r2SCAN run on NiCuAl2 (#225) finished: a-axis length = 5.809 Å, mass per unit volume = 5.970 g cm⁻³, mean NN distance = 2.515 Å